1. Ti10ON (space group P-1, #2), +1% uniaxial strain along [001]: HSE mean atomic volume 15 Å³ per atom
2. VZr5C6 (space group C2/m): GGA-PBEsol mean atomic volume 12 Å³ per atom